formula & symmetry & case & method & remark & result \\
\hline
trigonal ScGeSb3Te7 & P3m1 & point defect Zn_Sb (site 3 of 3), 1 out of 9 & vdW-DF2 & doubtful: the moment doesn't fit the electron count, so bands are partly filled on this k-mesh & total spin moment per cell 0.553 μB; maximum local spin moment 0.074 μB \\
tetragonal ordered Cd0.8Zn0.2S & I-4 & point defect N_S (next to 4 Cd), dopant: N, 6.67% & DFT (PBEsol) & doubtful & total spin moment per cell 0.109 μB; maximum local spin moment 0.024 μB \\
rhombohedral PbGe2Br6 & R-3m & point defect V_Ge^×, simulation box of 36 atoms & r2SCAN+rVV10 & doubtful & total spin moment per cell 2 μB \\
tetragonal CsRbBrI & P4/mmm & point defect Te_I, dopant: Te, 12.5% & DFT (PBEsol) & - & total spin moment per cell 0.997 μB; maximum local spin moment 0.412 μB \\
K2InBiCl6 & R3 & neutral K vacancy (site 2 of 2), 30-atom cell & DFT (PBEsol) & doubtful: the moment doesn't fit the electron count, so bands are partly filled on this k-mesh & total spin moment per cell 0.556 μB; maximum local spin moment 0.162 μB \\
Mg2SiO4 & Fd-3m & In substituting for Mg, 1 in 16 & r2SCAN+rVV10 & - & total spin moment per cell 0.989 μB; maximum local spin moment 0.220 μB \\
cubic platinum pernitride & Pa-3 & substitutional vanadium on the Pt site, 1 out of 8 & HSE06 hybrid DFT & doubtful & total spin moment per cell 1 μB \\
palmierite-type Ba3Nb2O8 & - & point defect Ce_Nb, 1 out of 4 & SCAN+rVV10 & - & total spin moment per cell 1 μB; maximum local spin moment 0.226 μB \\